Formula & Symmetry & System & Theory & Remark & Result \\
\hline
gas-phase DEA reaction MgHCl + e⁻ → MgH + Cl⁻ & - & - & ωB97M-V//ωB97X-D3(BJ) & not checked against measurements & thermochemical threshold energy at 0 K 1.36 eV \\
m-zirconium dioxide & - & Ru$_\text{Zr}$, net spin 3 μB at charge +1 and 2 μB at charge 0 & DD-r2SCAN + one-dimensional multiphonon theory with HSE06 coupling & the host also self-traps holes; such values missed their lab check badly, and real capture can be far faster & direct multiphonon capture cross-section at 300 K (hole capture at charge 0) 2.6e-21 cm² \\
amorphous Al$_{2}$O$_{3}$ surface bearing 7.2 OH groups per nm² & - & reaction O-H* + Hf(NMe2)4 → O-Hf(NMe2)3* + HNMe2 (Hf(NMe2)4 = tetrakis(dimethylamido)hafnium) at a full inhibitor layer of acetylacetone (enol) (bound by Hacac + OH* → C5H7O2* + H2O; 3.6 per nm²), less one molecule per cell,, 1.11 nm² cell & ωB97M-V//r2SCAN+rVV10 & not checked against measurements; one patch of a glass that a learned potential made; the separated products may be too high; the slab has a lower form & reaction energy (from the separated reactants to the separated products) -0.61 eV \\
α-SnO & P4/nmm & interstitial Ar & hybrid DFT (HSE06) & a lower state may be missing; this method missed its lab check & only stable charge 0.00 e \\
otherwise H-covered GaN(0001), with one Mg atom in the nearest like top site that isn't bonded to the site & - & reaction NH2* + H* → NH3(g) (recombinative desorption) at two neighbouring top atoms (Ga-NH2 and Ga-H), H on three top atoms in four, 1.05 nm² cell & rev-vdW-DF2//r2SCAN+rVV10 & r2SCAN+rVV10 missed its lab check on barriers; the surface rearranged as it relaxed & activation barrier 0.45 eV; reverse barrier (from the adsorbed products) 1.24 eV; overall barrier (largest rise from any state to a later one, desorption included) 1.28 eV \\
gaseous InCpMe⁻ & - & singlet, rearranged, anion of: (cyclopentadienyl)(methyl)indium & ωB97X-D3(BJ) & - & shortest In-C distance 2.305 Å \\
Hf(NMe2)4 adsorbed on a free monolayer of WS2 & - & coverage 0.72 per nm², intact & rev-vdW-DF2//r2SCAN+rVV10 & not checked against measurements & adsorption energy (negative if bound) -0.67 eV \\
TMA/Ta(110) (clean surface) & - & coverage 0.81 per nm², intact & r2SCAN+rVV10 & at best metastable, as a reacted form is lower in r2SCAN+rVV10 & net Bader charge on the adsorbate -0.52 e; work function change on adsorption -0.59 eV \\
one Co atom on free-standing monolayer GaSe with one Se vacancy in the upper face & - & where it lands from above, in a periodic sheet of 63 atoms & HSE06+rVV10 on r2SCAN+rVV10 geometries & - & highest filled level relative to the vacuum (on the atom's side) -6.01 eV; lowest empty level relative to the vacuum (on the atom's side) -3.79 eV \\
Ru in fcc Cu (at the Σ5 (001) twist GB) & - & 1.56 solute atoms per nm² & DFT (r2SCAN) & this method missed its lab check & segregation energy from its most stable site in bulk Cu (negative if bound) (most stable site) -0.09 eV \\
the gas-phase dissociative electron attachment e⁻ + Ru(Me-amd)2 → Ru(Me-amd)⁻ + Me-amd & - & Me-amd: N,N'-dimethylacetamidinato & ωB97M-V//ωB97X-D3(BJ) & not checked against measurements & thermochemical threshold energy at 0 K 3.97 eV \\
polar Pca2₁ phase of Hf$_{0.5}$Zr$_{0.5}$O$_{2}$ with 6.25 cat.% Er and compensating vacancies on 1.56% of O sites & - & (001) film at 0% biaxial strain, one quasi-random Hf15Zr15Er2O63 cell, single domain, axis 1 the long one and 3 along the polarization as counted from fluorite & DFT (LDA) & not checked against measurements & elastic constant C44 85 GPa; elastic constant C55 86 GPa; elastic constant C66 122 GPa \\
clean (101) facet of anatase-phase TiO$_{2}$ & - & ordered monolayer of the sulfonic acid C12H26O3S (R-SO3H → RSO3* + H*, R = dodecyl, H* on a surface anion) & optB88-vdW on rev-vdW-DF2 geometries & not checked against measurements; a small difference, which magnifies errors & reaction energy per added molecule (on going from 2.58 to 3.45 per nm², negative if favourable) -2.7 eV; reaction energy per added molecule (on going from 3.45 to 5.17 per nm², negative if favourable) -2.5 eV \\
pair of neutral Mn and Ni atoms in vacuum & - & lowest electronic state found, spin-unrestricted & scalar-relativistic LDA & unlike r2SCAN's & net number of unpaired spins (0.8 Å apart) 1; net number of unpaired spins (1.2 Å apart) 1; net number of unpaired spins (1.3 Å apart) 3 \\
gas-phase dissociative electron attachment e⁻ + Si(allyl)F3 → Si(allyl)F2 + F⁻ & - & - & ωB97M-V//ωB97X-D3(BJ) & not checked against measurements & thermochemical threshold energy at 0 K 3.39 eV \\
Mo (110), bare & - & reaction C5H13O2Si* → C3H7* + C2H6O2Si* at a full inhibitor layer of trimethoxy(propyl)silane (bound by Si(nPr)(OMe)3 → SiC5H13O2* + CH2O* + ½ H2; 2.0 per nm²), 1.54 nm² cell & transition-state theory on r2SCAN+rVV10 & this method missed its lab check on layers' densities and losses; a higher saddle may lie on the way; other bonds change too; the product can fall back, so it assumes a further step that takes 1 s; the products may lie far above their lowest places & log10 of the net rate per site in s⁻¹, ignoring competing reactions (150 °C) -3.0; log10 of the net rate per site in s⁻¹, ignoring competing reactions (250 °C) -2.4; log10 of the net rate per site in s⁻¹, ignoring competing reactions (350 °C) -2.0; log10 of the net rate per site in s⁻¹, ignoring competing reactions (450 °C) -1.8 \\
amorphous SiO$_{2}$ surface bearing 4.1 OH groups per nm² & - & reaction [C4H12NSi]* + Ru(C6H6)(chd) → [C4H12NSi]Ru(C6H6)* + chd (Ru(C6H6)(chd) = (benzene)(1,3-cyclohexadiene)ruthenium) at a full inhibitor layer of bis(dimethylamino)dimethylsilane (bound by SiMe2(NMe2)2 + H* → SiC4H12N* + C2H7N; 2.1 per nm²), less one molecule per cell,, 1.45 nm² cell & ωB97M-V//r2SCAN+rVV10 & not checked against measurements; one patch of a glass that a learned potential made; the reference layer relaxed to a lower form; the slab has a lower form & reaction energy (from the separated reactants to the separated products) 2.09 eV \\
amorphous indium gallium oxide with an atomic In:Ga ratio of 3:1 & - & O atom (bonded to 2 In and 1 Ga; 3.87 Å from the defect) at interstitial H (charge -1; as H on metal; nearest metals In at 1.9 Å, In at 2.0 Å, Ga at 2.8 Å, Ga at 3.2 Å and In at 3.4 Å) & DFT (r2SCAN) & not checked against measurements; a learned potential made the glass; usually not the lowest form at this charge; without the cell's charged background, about 0.2 eV higher per unit of positive charge; with the core hole its sign may differ & initial-state O 1s binding-energy shift (relative to its element's mean in the defect-free film) -0.14 eV; initial-state O 1s binding-energy shift (relative to the same atom without the defect) -0.05 eV \\
Ru (0001), bare & - & reaction MoO2Cl2 → MoOCl2* + O* at a full inhibitor layer of ethanol (bound by EtOH → C2H5O* + ½ H2; 5.7 per nm²), less one molecule per cell,, 1.57 nm² cell & optB88-vdW//r2SCAN+rVV10 & not checked against measurements; its electronic state is in doubt; the inhibitors move aside, over an unknown barrier & reaction energy (from the separated reactants to the adsorbed products) -2.44 eV \\
Si$_{4}$O$_{5}$N$_{2}$ in non-crystalline form & - & one Cl2 molecule, at one cell's lowest site, centred 2.55 Å from the nearest atom of the undisturbed glass, closest contact Cl to O 2.80 Å & rev-vdW-DF2 on r2SCAN+rVV10 geometries & not checked against measurements; a learned potential made the glass; for the intact gas, which may also react with the glass & solution energy (from the free gas, negative if bound) 0.13 eV \\
amorphous InGaZnO$_{4}$ generated with a cooling rate of 270 K/ps & - & O atom (bonded to 2 Ga and 2 Zn; 2.38 Å from the defect) at an O vacancy holding two H (charge 0; as two H on metals; the missing O was bonded to 2 In and 2 Zn; nearest metals Zn at 1.8 Å, Zn at 2.0 Å, In at 2.2 Å, Ga at 3.4 Å and Ga at 3.5 Å) & DFT (r2SCAN) & such values missed their lab check; a learned potential made the glass; includes a lasting rearrangement of the glass & quadrupole coupling C_Q of ¹⁷O 3.92 MHz; field-gradient asymmetry η 0.68 \\
the gas-phase dissociative ionization e⁻ + Rh(C5Me5)(CO) → Rh(C5Me5) + CO⁺ + 2 e⁻ & - & - & r2SCAN-D4//ωB97X-D3(BJ) & not checked against measurements; a ground state's spin is unsure & thermochemical threshold energy at 0 K 16.33 eV \\
amorphous HfO$_{2}$ surface bearing 6.7 OH groups per nm² & - & reaction O-H* + HfCp2Me2 → O-Hf(C5H5)Me2* + CpH (HfCp2Me2 = bis(cyclopentadienyl)dimethylhafnium), 1.19 nm² cell, gas at 10 Pa & transition-state theory on HSE06-D3(BJ)//r2SCAN+rVV10 & r2SCAN+rVV10 missed its lab check on sticking probabilities; one patch of a glass that a learned potential made; with estimated vibrations & log10 of the net rate per site in s⁻¹, ignoring competing reactions (150 °C) -4.9; log10 of the net rate per site in s⁻¹, ignoring competing reactions (250 °C) -2.2; log10 of the net rate per site in s⁻¹, ignoring competing reactions (350 °C) -2.1; log10 of the net rate per site in s⁻¹, ignoring competing reactions (450 °C) -2.2 \\
SiHCl$_{3}$ adsorbed on the Si/Ti termination of Ti$_{5}$Si$_{3}$(0001) & - & - & detailed balance with unit sticking on r2SCAN+rVV10//rev-vdW-DF2 & the same calculation in rev-vdW-DF2 missed its lab check on binding energies; run without spin, with rev-vdW-DF2's change with spin added; the program warned about an electronic state & log10 of the desorption rate constant in s⁻¹ (200 °C) -11.1; log10 of the desorption rate constant in s⁻¹ (300 °C) -6.3; log10 of the desorption rate constant in s⁻¹ (400 °C) -2.9 \\